Simulation summary

r2SCAN+U predicts that K2Tl2Ni3Cl10 (I4/mmm, No. 139) has a net moment of 0.00 μB/atom.